Calculations on an isolated sheet of PbSeO₃ (biaxial strain ε_∥ = -0.75%) with DFT-PBEsol yield an electron effective mass of 1.11 m_e.
With DFT-PBEsol, we obtain for Hf₃Ge₃N₈ in R3 (remark: without LO-TO splitting) a highest phonon wavenumber at q = 0 (without LO–TO splitting) of 831 1/cm.
With MACE-MPA-0+D3(BJ) (machine-learned potential), we obtain for GaTlSSe in P3m1 a ΔE_f of -0.36 eV/atom.
With DFT-PBE, we obtain for LaGaO3 in Imma a largest La–ligand distance in the first coordination shell of 2.514 Å.
With rSCAN, we obtain for TaZr in P3̄m1 a ΔE_f of 0.27 eV/atom.
With DFT-r2SCAN, we obtain for Na4CuVO5 in Cmcm a total magnetic moment per atom of 0.18 μB/atom.
With DFT-r2SCAN, we obtain for In₅P₂Sb₃ in Imm2 (+1% [010] uniaxial strain) a lattice parameter along the a axis of 4.453 Å, a b lattice parameter of 22.45 Å, a lattice constant c of 6.250 Å, a density ρ of 5.322 g/cm³, a mean nearest-neighbor separation of 2.653 Å and a distance from phosphorus to the closest atom in its first coordination shell of 2.567 Å.
With DFT-PBEsol, we obtain for Na₄H₃F in P4/mmm (strained +1.5% in shear between [110] and [001]) a lowest q = 0 optical phonon frequency ν_opt (minus sign if imaginary) of 100.7 1/cm.
With MACE-MPA-0 (machine-learned potential), we obtain for ScYH₆O₆ in P6̄ (remark: doubtful: the cell is unstable against strain in DFT) an elastic stiffness constant C44 of 22.94 GPa, a Voigt-Reuss-Hill Poisson ratio ν_VRH of 0.376, a longitudinal acoustic velocity (polycrystalline average) of 5.525 km/s, a polycrystalline transverse sound velocity of 2.462 km/s and a Θ_D (elastic) of 407.0 K.
With DFT-r2SCAN, we obtain for K₂PO₃F in Pnma (+2.4% [100] uniaxial strain) (remark: doubtful) a direction-averaged hole mass m_h (harmonic mean) of 3.484 m_e.
Calculations on MoTiGe₂ in P6̄m2 (biaxial ε_∥ = +1.6%, (0001) plane) with rSCAN yield an electronic density of states near the Fermi level (within about 0.2 eV) of 0.617 states/eV per atom and an average Fermi velocity of 3.811 10⁵ m/s.
Calculations on In₂NP in R3m (under biaxial strain of +2% in the (0001) plane, other dimensions fixed) with DFT-PBE yield a strain energy of 8.361 meV atom⁻¹ and a mean in-plane stress (negative in compression) of 3.187 GPa.
With DFT (LDA), we obtain for MoWSe₄ in P6̄m2 (biaxial ε_∥ = +0.8%, (0001) plane) an electron effective mass of 0.49 m_e.
With DFT-PBEsol, we obtain for VTa₃C₄ in Cmmm a density ρ of 12.68 g/cm³ and a mean nearest-neighbor separation of 2.176 Å.
Calculations on NiRbCl₃ in P6₃/mmc (under biaxial strain of -2.25% in the (0001) plane, other dimensions fixed) with DFT-r2SCAN (remark: without LO-TO splitting) yield a highest phonon wavenumber at q = 0 (without LO–TO splitting) of 299 1/cm.
Calculations on Sn₂Cu₃Ag₃ in Pm with DFT-PBEsol yield a ΔE_f of 0.04 eV/atom.
Calculations on Te in Pm3̄m (biaxial ε_∥ = -1.5%, (110) plane) with DFT-PBE yield an electronic density of states near the Fermi level (within about 0.2 eV) of 0.574 states/eV per atom and a mean in-plane stress (negative in compression) of -1.067 GPa.
With MACE-MPA-0 (machine-learned potential), we obtain for SiGe in P-6m2 an elastic stiffness constant C44 of 40.81 GPa.
Calculations on Zn5SSe2Te2 in R3m with Stillinger-Weber (force field) yield an atomic volume of 24.6 Å³/atom.
With SevenNet-0 (machine-learned potential), we obtain for Ga₂InSb₃ in Cm (Cm ordering, 44% unlike pairs) a Θ_D (elastic) of 167.3 K.
With PW91, we obtain for Al₄CuPt in P4/mmm (under 2.5 GPa pressure) an atomic volume of 16.8 Å³/atom.
With WC, we obtain for Ni₃Pd₃GeSi₂ in P6̄ (biaxial ε_∥ = +2.4%, (0001) plane) an electronic density of states near the Fermi level (within about 0.2 eV) of 0.242 states/eV per atom.
Calculations on BiHF₂ in P4/mmm with DFT-PBE yield a calculated electronic band gap of 0.00 eV.
With DFT-PBE, we obtain for Cd5S4Se in R3m a calculated electronic band gap of 0.68 eV.